Simulation summary

low-density amorphous structure of InGaZnO4 at 5.24 grams per cubic centimetre, Ga atom (neighbours O at 1.82, 1.86 and 1.94 Å; H at 1.62 Å; nearest metal Ga at 2.94 Å; 1.62 Å from the defect) at interstitial H (charge -1; as H on metal; nearest metals Ga at 1.6 Å, Zn at 1.8 Å, Ga at 3.0 Å, Zn at 3.2 Å and Ga at 3.3 Å) / LAK on r2SCAN geometries (remark: such values missed their lab check; a learned potential made the glass; usually not the lowest form at this charge) / quadrupole coupling C_Q of ⁷¹Ga 32.3 MHz / field-gradient asymmetry η 0.19